Simulation summary

Calculations on a (110) film of intermetallic PtPdCu<sub>2</sub> (thickness ~8 Å, Mg replacing the outermost Cu atoms) with r²SCAN yield a vacuum work function of 4.22 eV.

Calculations on La2SiGe [P21/m] with r²SCAN yield a cell length a of 4.620 angstrom, a b lattice parameter of 4.056 angstrom, a c of 6.109 angstrom, a density of 5.931 g cm⁻³, an avg. NN distance r<sub>NN</sub> of 2.883 angstrom and an average distance d<sub>avg</sub> from Ge to the 2 nearest atoms of 2.611 angstrom.

With r2SCAN+D3(BJ), we obtain for a neutral Se-site vacancy (VSe) (site 2 of 2) in ordered HfS<sub>1.6</sub>Se<sub>0.4</sub> [P3m1] (periodic cell with 45 atoms) a net spin magnetization integrated over the cell of 1.911 μ_B and a maximum site-projected spin moment of 0.265 μ_B.

With GGA-PBEsol, we obtain for intermetallic Ir<sub>2</sub>Pt(100) [I4/mmm] (film thickness 6.8 Å) a surface energy per unit area of 2.93 J m⁻².

With r²SCAN, we obtain for HgZn<sub>2</sub>S<sub>3</sub> (mercury zinc sulfide) [R3m] a formation energy per atom of -0.71 eV/atom.

Calculations on the (100) surface plane of Zr<sub>2</sub>Ge (zirconium germanide) [I4/mmm] (film thickness 7.8 Å) with r²SCAN yield a vacuum work function of 3.54 eV.

With HSE03, we obtain for intermetallic CaCu<sub>4</sub>Zn<sub>4</sub>(100) [I4/m] (film thickness 8.2 Å) (remark: doubtful: the cells may differ in a second way, such as a distortion that only some of them made, so their differences needn't come from the stated change) a vacuum work function of 3.67 eV.

With r²SCAN, we obtain for a neutral As antisite on the In site (AsIn) (site 4 of 4) in As<sub>5</sub>In<sub>6</sub>P [R3] (periodic cell with 48 atoms) a mean radial displacement of the defect's first coordination shell (positive outward) of -0.013 angstrom and a maximum change in position of a host atom of 0.021 angstrom.